DFT results

[OFR2] Nb2WC2 (R3m): volume per atom = 12 Å³/atom